Calculated properties

crystal & symmetry & case & theory & remark & result \\
\hline
aqueous conversion of [Y(C4H4O6)(H2O)5]⁺ (dodecahedral, singlet, ligand bound by 1 alcohol OH and 2 carboxyl O, protonated at alcohol O and coordinated alcohol O) to [Y(C4H4O6)(H2O)6]⁺ (dodecahedral, singlet, ligand bound by 1 alcohol OH and 1 carboxyl O, protonated at alcohol O and coordinated alcohol O) & - & balanced by liquid water; ligand, in any protonation state: L-tartrate & ωB97M-V/SMD//B3LYP-D4 with no outer waters & not checked against measurements & ΔG° at 25 °C 29.1 kJ mol⁻¹ \\
CH3I/Ru(0001) adsorption system & - & - & r²SCAN+rVV10//rev-vdW-DF2 & the same calculation in rev-vdW-DF2 missed its lab check & adsorption energy E_ads (negative = bound) -1.49 eV; formation energy (gas-phase references: CH4, HI, H2) -0.75 eV \\
wet-chemical oxidation by aqueous HO2⁻ of the Ge-H bond in Ge(GeH3)(OH)2-H (cluster model for germanium) & - & concerted oxidation pathway, an alternative to the lowest one located, 3 additional explicit waters, etchant concentration 1 mol/L & r²SCAN-D4/SMD//B3LYP-D4 & this method missed its lab check; ωB97M-V's barriers for Ge and SiGe are far above those from measured etch rates & ΔG‡ at 25 °C (maximum rise in G from the reactants or any prior minimum) 62.0 kJ mol⁻¹ \\
solid Sn(C6H6NSe)(Me)2Cl (C6H6NSe has SMILES Cc1cccnc1[Se-]) & - & molecular crystal, sp. gr. P21/c, Z(primitive) = 4 & rev-vdW-DF2 & - & density 2.064 g/cm³; unit-cell length along the unique axis 9.897 Å \\
hafnium zirconium oxide (HfZrO4) & #7 & substitutional Ti impurity at the Hf site, polar orthorhombic phase, Hf and Zr in alternate (001) planes, charge +1, spin 1/2, about C1 symmetry, nucleus: Ti with 7 O at 1.89 to 2.30 Å, part of the defect, 2.14 Å from the atom with the most spin & HSE06 & a lower, rearranged state exists & net unpaired spin inside the atomic Voronoi polyhedron -0.040 electrons; net s-electron spin within the atom's projector augmented-wave sphere -0.002 electrons; p-projected spin magnetization within the atom's PAW sphere -0.003 electrons; d-projected spin magnetization within the atom's PAW sphere -0.038 electrons \\
N solute occupying an interstitial site at a Σ75 (3 -4 0)/(2 -11 10) asymmetric boundary in bcc Mo, θ = 52.2° & - & site ranked 47 of 147 by stability with a machine-learned interatomic potential (1 = most stable), 0.67 solute atoms/nm² & r²SCAN + Landauer transport & this method missed its lab check on pure metals' clean boundaries & Δγ_GB (specific resistance change from the clean GB) 0.059 fΩ m²; specific resistance (resistance × area) 1.00 fΩ m²; mean reflection coefficient for electrons arriving from the (3 -4 0) grain 54.5 %; mean reflection coefficient for electrons arriving from the (2 -11 10) grain 53.8 %; Landauer conductance per unit area 0.5399 ×10¹⁵ S/m² \\
cyclo[CH2CH2CH2CH2CH2CH2CH2CH]* on Rh(211) & - & - & rev-vdW-DF2 & - & shortest C-Rh distance (adsorbate C, surface Rh) 2.07 Å; longest C–C bond in the adsorbed species 1.55 Å \\
InGaZnO4 & P2/m & Sn on In's site next to a vacancy of Ga, Ga and Zn ordered in rows, charge -1, spin 1/2, on the In site with 6 O at a mean 2.19 Å, about C1 symmetry, nucleus: Sn with 6 O at 2.01 to 2.14 Å, part of the defect, 4.86 Å from the atom with the most spin & r²SCAN on HSE06 geometries & - & net unpaired spin inside the atomic Voronoi polyhedron 0.000 electrons \\
hydroxylated monoclinic HfO2(-111), with 2.3 terminal OH and 2.3 bridging OH per nm² & - & surface Hf atom (bonded to 6 O, and to O of the adsorbate; 1.9 Å below the adsorbate-free surface's top heavy atom; one of 2 alike) beside intact adsorbed MeSO3H, coverage 0.76 per nm² & r²SCAN ΔSCF on r²SCAN+rVV10 geometries & its lab check passed, but had no case like this; its calibration, in a metal, may not carry over; at best metastable, as a reacted form is lower; less sure for a transition metal in a compound & binding energy E_b of the hafnium 4f7/2 level with respect to the vacuum level of the surface without adsorbates (calibrated to one measured line) 21.55 eV \\
dissociative electron attachment to gas-phase BH(OH) forming OH⁻ and BH & - & - & B2GP-PLYP-D3(BJ)//ωB97X-D3(BJ) & not checked against measurements & thermochemical threshold at 0 K 3.93 eV \\
B-Nb2O5 & C2/c & interstitial Mo & DD-RSH-CAM & a lower state may be missing; less sure for a partly filled d or f shell; this method missed its lab check & (3+/+) level relative to the valence band maximum 3.90 eV; (3+/+) level's depth below the conduction band minimum 1.07 eV; (+/0) level relative to the valence band maximum 4.26 eV; (+/0) level's depth below the conduction band minimum 0.71 eV \\
PCl3 adsorbed on bare NiAl(110) & - & coverage 1.08 per nm², intact & r²SCAN+rVV10 & at best metastable, as a reacted form is lower in r2SCAN+rVV10 & total Bader charge summed over the adsorbate atoms, net of nuclear charge -0.20 e; ΔWF on adsorption -0.09 eV \\
IrSi growth on Si-terminated IrSi(011) (unit cell with b < a < c) by thermal ALD with IrH(PF3)4 dosed first and SiH3N(CH3)2 second & - & doses: 10 Pa for 2 s then 100 Pa for 10 s, with 5 s purges & a mean-field microkinetic model on rev-vdW-DF2 (worse than guessing on published processes) & this model missed its lab check; growth from the precursor alone may be false; no growth of IrSi, with solid C favoured; that may be false, as this functional puts deposition too far uphill & net Ir growth per cycle at 200 °C 0.00 atoms/nm²; net Si growth per cycle at 200 °C 0.00 atoms/nm² \\
clean Si(001)-2×1 with rebonded SB steps & - & reaction Si3H8(g) → SiH(SiH3)2* + H* (dissociative adsorption) at the two atoms of the upper terrace's last dimer (bare Si and bare Si), 4.73 nm² cell & HSE06-D3(BJ)//r²SCAN+rVV10 & r2SCAN+rVV10 missed its lab check on barriers; the steps were kept buckled, though a level form with spins is lower in some methods & E_a (relative to the adsorbed state) 0.57 eV; transition-state energy relative to the separated reactants -0.57 eV; reverse barrier height E_b,rev 2.17 eV; energetic span of the reaction path (largest rise from any state to a later one) 0.57 eV \\
wurtzite Al0.75Sc0.25N alloyed with Y at 16.7% of the cation sites & - & (0001) growth plane, -3% biaxial strain, one quasi-random Al28Sc12Y8N48 simulation cell, free of domain walls & PBEsol & not checked against measurements & piezoelectric constant e33 1.82 C m⁻²; piezoelectric constant e31 -0.79 C m⁻²; piezoelectric constant e15 -0.57 C m⁻²; e31,f -1.83 C m⁻² \\
wurtzite GaN alloyed with Dy at 16.7% of the cation sites & - & stress-free, Ga40Dy8N48 SQS supercell, one configuration & PBEsol & the same calculation in r2SCAN+rVV10 missed its lab check & ordinary component of the high-frequency dielectric tensor, E ⊥ c 6.31; high-frequency relative permittivity ε_∞ along c 6.45 \\
a-SiO2 slab with 4.1 surface OH per nm² & - & reaction O-H* + Ta(NMe2)5 → O-Ta(NMe2)4* + HNMe2 (Ta(NMe2)5 = pentakis(dimethylamido)tantalum) at a full inhibitor layer of acetic acid (bound by AcOH + OH* → C2H3O2* + H2O; 3.4 per nm²), 1.45 nm² supercell, gas pressure 10 Pa & transition-state theory on optB88-vdW//r²SCAN+rVV10 & not checked against measurements; one patch of a glass that a learned potential made; the slab has a lower form; with estimated vibrations & log10(r_net / s⁻¹) per site at 150 °C, competing reactions neglected -11.7; log10(r_net / s⁻¹) per site at 250 °C, competing reactions neglected -10.4; log10(r_net / s⁻¹) per site at 350 °C, competing reactions neglected -9.5 \\
aqueous half-reaction [Pd(OH)2(H2O)4]²⁺ + 2 e⁻ ⇌ [Pd(OH)2(H2O)2] + 2 H2O & - & - & ωB97M-V/C-PCM//B3LYP-D4 with no outer waters and a literature proton hydration energy & the same calculation in ωB97M-V/SMD missed its lab check & standard reduction potential vs. SHE 2.13 V \\
a regular Zn-O bond near the interface of amorphous Al2O3 on amorphous InGa3Zn2O8 & - & 1.6 Å into the amorphous InGa3Zn2O8 from interface 1, total charge 0, reaction: Zn-O + H2O → Zn-OH + H-O & r²SCAN+rVV10 & one path at one site in one model; the bonds that change differ from those named; not checked against measurements & energy change from the isolated neutral site and gaseous H2O to the initial state -0.82 eV; transition-state energy relative to the isolated neutral site and gas-phase H2O -0.02 eV; energy change from the isolated neutral site and gaseous H2O to the final state -0.52 eV \\
Ge & #227 & B on Ge's site at the extrinsic stacking fault on (111), charge state 0, carrier included as in heavily doped material, relative to the bulk site & r²SCAN (VASP) & not checked against measurements & site energy ΔE in a cubic (ABC) stacking environment, 1.2 Å from the central plane of the planar defect 0.003 eV; site energy ΔE in a hexagonal (ABA) stacking environment, 2.0 Å from the central plane of the planar defect 0.050 eV; site energy ΔE in a hexagonal (ABA) stacking environment, 4.5 Å from the central plane of the planar defect 0.056 eV; site energy ΔE in a cubic (ABC) stacking environment, 5.3 Å from the central plane of the planar defect 0.008 eV; site energy ΔE in a cubic (ABC) stacking environment, 8.6 Å from the central plane of the planar defect -0.003 eV \\
a-In–Ga–Zn–O with cation ratio In:Ga:Zn = 2:1:3 & - & 12 Ga atoms, defect-free quenched configuration #2 & r2SCAN & not checked against measurements; a learned potential made the glass & atom-to-atom spread (1σ) of the initial-state Ga 1s shift 0.18 eV; lowest Ga 1s binding energy relative to the mean over Ga atoms (initial state) -0.29 eV; largest upward shift of the Ga 1s core-level binding energy from its site-averaged value (initial-state model) 0.34 eV \\
isolated Ar⁰–Nb⁰ atom pair & - & lowest state found, impact parameter b = 0, vs. E_cm & scalar-relativistic CCSD(T) & not checked against measurements & closest-approach distance at 1000 eV 0.554 Å; closest-approach distance at 3000 eV 0.3788 Å \\
a-In–Ga–Zn–O with cation ratio In:Ga:Zn = 1:2:1 & - & O atom (bonded to 2 In, 1 Ga and 1 Zn; 3.89 Å from the defect) at interstitial H (charge +1; as a hydroxyl; nearest metals Ga at 2.4 Å, In at 2.6 Å, In at 2.7 Å, In at 2.9 Å and In at 3.0 Å) & r2SCAN & such values missed their lab check; a learned potential made the glass & ¹⁷O quadrupolar coupling constant C_Q 1.30 MHz; asymmetry parameter of the nuclear quadrupole interaction 0.34 \\
pristine TiN (100) facet & - & N atom (bonded to 2 H, and to Ti of the surface) of intact adsorbed NH2, adsorbed at a surface density of 0.86 × 10¹⁴ per cm² & PBEsol ΔSCF on r²SCAN+rVV10 geometries & not checked against measurements; the hole is probably overscreened in this small cell & ΔBE(N 1s) vs. N bonded to 3 H in gas-phase NH3, after adding the work function Φ of the adsorbate-free surface -4.97 eV \\